Computed values

With PBEsol, we obtain for Ga2BAl3N6 [P31m, #157] a m_h* (harmonic average over directions) of 0.588 mₑ, a frequency of the highest optical mode at Γ in the computed cell of 821.0 1/cm and an alloy formation enthalpy from the P3m1 parent compounds GaAlN2 and BAlN2 of -42.56 meV per atom.
Calculations on ordered InBr0.25Cl0.75 [Cm, #8] with LDA yield a m_h* (harmonic average over directions) of 0.392 mₑ.
Calculations on ordered Ga0.5Al0.5As0.75Sb0.25 [Pmm2, #25] with PBEsol yield a m_h* (harmonic average over directions) of 0.313 mₑ.
With optB88-vdW, we obtain for a sheet of HfZrO4 a m_h* (harmonic average over directions) of 1.716 mₑ.
With rev-vdW-DF2, we obtain for Sn3SSe5 [Cm, #8] a m_h* (harmonic average over directions) of 0.427 mₑ.
With PBE, we obtain for Ga4AlP5 [I-4m2] a m_h* (harmonic average over directions) of 0.230 mₑ.
Calculations on ordered Ba0.5Ca0.5SnO3 [Fm-3m, #225] with r2SCAN (remark: doubtful) yield a m_h* (harmonic average over directions) of 1.036 mₑ.
With PBE, we obtain for ordered MgSn0.5Si0.25Ge0.25N2 [P1, #1] a m_h* (harmonic average over directions) of 0.749 mₑ.